Computed values

Rb<sub>2</sub>PdH<sub>4</sub> (100) surface (I4/mmm), 9.0 Å thick film by PBEsol → ionization energy 4.67 eV
MnGa<sub>12</sub> (Im-3), copper at the manganese position, site fraction 1/4 by r2SCAN (remark: doubtful: two programs disagree under PBEsol) → total magnetization of the cell 8.876 Bohr magnetons, largest on-site spin moment 3.475 Bohr magnetons
LaAuZn2Si (Imm2) by r2SCAN → enthalpy of formation -0.60 eV atom⁻¹
RbKAgAs (P2<sub>1</sub>/m) by PBEsol → G<sub>H</sub> 10.65 GPa, aggregate Young's modulus Y (VRH) 27.46 GPa, Poisson's ratio (Voigt–Reuss–Hill average) 0.288, isotropic aggregate V<sub>P</sub> 2.926 km/s, aggregate shear-wave velocity V<sub>S</sub> 1.595 km/s, Debye characteristic temperature from elastic data 169.6 K
MnRu<sub>3</sub>In<sub>4</sub>Sn<sub>4</sub> (P4) by MACE-MPA-0 (machine-learned potential) → aggregate shear-wave velocity V<sub>S</sub> 2.237 km/s, Debye characteristic temperature from elastic data 270.2 K
Hf<sub>2</sub>Pd (Fd-3m), neutral palladium-on-hafnium antisite defect (14-fold site), 24-atom supercell, Hf-rich conditions by HSE06 (remark: doubtful: it includes the strain energy of another functional's geometry) → formation energy 1.19 eV
La3GeS2 (Immm), (001) surface, 18.8 Å film by r2SCAN → mean nearest-neighbour (NN) spacing 2.966 angstrom, distance between the top and bottom atomic planes of the slab 16.83 angstrom, shortest interatomic contact 2.902 angstrom
NiAs-type SnCu (P63/mmc), Mo substituting for Sn, 1 in 16 by r2SCAN → substitution energy E<sub>sub</sub> 2.63 eV
Hf4MoC5 (R-3m), neutral Hf vacancy (site 2 of 2), 30-atom cell, from the pure elements by PBEsol → formation energy 9.55 eV
BaMgPF (P4/nmm), neutral phosphorus vacancy, supercell of 64 atoms by WC → calculated widest band gap in the vicinity of the Fermi level 1.216 eV, calculated HOMO-LUMO gap 0.000 eV
CsI<sub>2</sub>F (P4/mmm) by r2SCAN → V/N 38.8 Å^3/atom
ordered MoS<sub>0.5</sub>SeTe<sub>0.5</sub>, bromine at the sulfur position in a sheet, 25% Br-doped by r2SCAN (remark: doubtful) → ionization energy 3.94 eV
Rb2ZnP2Se6 (P-1) by AK13 → calculated widest band gap in the vicinity of the Fermi level 2.633 eV, calculated HOMO-LUMO gap 2.633 eV
Ba<sub>2</sub>HgO<sub>2</sub>Br<sub>2</sub> (010) surface (C2/m), 4.2 Å thick film by MACE-MPA-0+D3(BJ) (machine-learned potential) → specific surface energy 0.49 J m⁻²
AgCrTiS<sub>4</sub> (I2<sub>1</sub>2<sub>1</sub>2<sub>1</sub>) by PBEsol (remark: doubtful: the moment doesn't fit the electron count, so bands are partly filled on this k-mesh) → largest on-site spin moment 2.671 Bohr magnetons
Ti3MoGa2 (P4/mmm), (110) surface, 4.5 Å film by SevenNet-0 (machine-learned potential) → specific surface energy 1.44 J m⁻²
In<sub>3</sub>P<sub>2</sub>As (10-10) surface (P6<sub>3</sub>mc), 7.3 Å thick film by PET-OMat-S (machine-learned potential) → specific surface energy 0.45 J m⁻²
CaSc<sub>2</sub>Pt<sub>3</sub> (110) surface (P4/mmm), 9.2 Å thick film by PBEsol (remark: doubtful) → DOS near E<sub>F</sub> (about ±0.2 eV) 0.514 states/eV per atom
Sr6S5Se (C2/m), (010) surface, 12.7 Å film by PBEsol → ionization energy 4.09 eV
Cd2SnO4 (Pbam), Ru substituting for Sn, 1 in 4 by PBEsol (remark: doubtful: differences from other cells or methods may come from unequal k-meshes, smearings or other settings) → largest on-site spin moment 1.220 Bohr magnetons
ordered Cd<sub>0.75</sub>Zn<sub>0.25</sub>Se<sub>0.25</sub>Te<sub>0.75</sub> (Pmm2), aluminum at the cadmium position (next to 1 Se and 3 Te), site fraction 1/12 by r2SCAN → lattice parameter a 4.466 angstrom, b-axis length 8.976 angstrom, lattice parameter c 6.342 angstrom, ⟨d⟩ from the doped site to its 4 NNs 2.611 angstrom, change in average atomic volume -0.220 %
La2Ti2O7 (C2/m) by r2SCAN+rVV10 (remark: doubtful) → electron effective mass m* 2.29 m_0
La<sub>2</sub>Pd<sub>3</sub>AgGe<sub>4</sub> (C222), silicon at the germanium position (site 1 of 3), site fraction 1/12 by rev-vdW-DF2 → DOS near E<sub>F</sub> (about ±0.4 eV) 0.475 states/eV per atom
Hf<sub>5</sub>Si<sub>3</sub> (P-31m) by vdW-DF3-opt2 → DOS near E<sub>F</sub> (about ±0.4 eV) 0.490 states/eV per atom
Be<sub>4</sub>B (100) surface (P4/nmm), 6.7 Å thick film by PBEsol → vacuum work function 4.79 eV
SnGeSi6 (P3m1), neutral O interstitial, 32-atom cell by PBEsol → DOS near E<sub>F</sub> (about ±0.4 eV) 0.088 states/eV per atom
Co3NiAl3 (R3m) by MEAM (force field) (remark: doubtful: it relaxed to a cell whose proportions differ from the given one's by over 8%) → G<sub>H</sub> 51.99 GPa, aggregate Young's modulus Y (VRH) 139.9 GPa, elastic stiffness c11 234.7 GPa, elastic stiffness c12 114.8 GPa, elastic stiffness c13 137.2 GPa, elastic stiffness c33 150.8 GPa
ordered Al<sub>2</sub>Sn<sub>0.5</sub>Si<sub>0.5</sub>Se (I-4) by r2SCAN → calculated band gap 1.18 eV
Au<sub>4</sub>Ag<sub>3</sub>Sn<sub>2</sub> (C2/m) by MACE-MPA-0 (machine-learned potential) → enthalpy of formation -0.07 eV atom⁻¹
AlSb, selenium at the aluminum position, site fraction 1/27 by vdW-DF3-opt2 → calculated widest band gap in the vicinity of the Fermi level 0.496 eV, calculated HOMO-LUMO gap 0.000 eV; vs experiment: undoped AlSb (F-43m): band gap 1.65 eV (indirect)
CoPt<sub>2</sub>Ni (Pmm2) by LDA → DOS near E<sub>F</sub> (about ±0.2 eV) 1.215 states/eV per atom, ⟨v<sub>F</sub>⟩ 2.814 10⁵ m/s, spin polarization near the Fermi level -55.74 %, largest on-site spin moment 1.859 Bohr magnetons
LaAgIn<sub>5</sub> (P4/mmm) by OFR2 → DOS near E<sub>F</sub> (about ±0.4 eV) 0.439 states/eV per atom